formula, method, log10 of the forward rate constant in s⁻¹ at 200 °C, log10 of the forward rate constant in s⁻¹ at 300 °C, log10 of the forward rate constant in s⁻¹ at 400 °C, "log10 kb (s⁻¹ per site, unit coverages) at 300 °C", log10 of the reaction probability per incident gas molecule at 300 °C
dissociation of adsorbed N2H4 into 2 adsorbed NH2 on Mo(321), harmonic transition-state theory on RPBE//rev-vdW-DF2, 12.9, 13.1, 13.1, -18.5, 0.0